Calculated properties

[PBEsol+DMFT at 600 K with a fixed double counting, paramagnetic] orthorhombic FeWB [Pnma], double counting: fixed, kelvin: 600: DMFT gap in the paramagnetic phase = 0.0 eV, ratio of the DMFT effective mass to the band mass = 2.1, DMFT electronic specific heat coefficient per formula unit = 17.1 mJ/(mol K²), largest persistent on-site moment along one axis in the paramagnetic DMFT solution = 0.8 μ_B, maximum instantaneous local moment along a single axis (DMFT) = 1.89 μ_B
[PBEsol+DMFT at 600 K, paramagnetic] MnB2O4 [C2/c], double counting: following, kelvin: 600: DMFT gap in the paramagnetic phase = 6.2 eV, largest persistent on-site moment along one axis in the paramagnetic DMFT solution = 4.9 μ_B, maximum instantaneous local moment along a single axis (DMFT) = 4.89 μ_B